{"compound": "zinc-blende Si0.5Ge0.5", "system": "Cr substituting for Si (CrSi), an ordered alloy, charge 0, spin 1, about Td symmetry, nucleus: Si with 4 Ge at 2.40 Å, 7.86 Å from the atom with the most spin, mean of 12 alike", "method": "DD-PBE0 on HSE06 geometries", "remark": "may be spin-contaminated", "net spin on the atom (in its Voronoi cell) [electrons]": -0.009}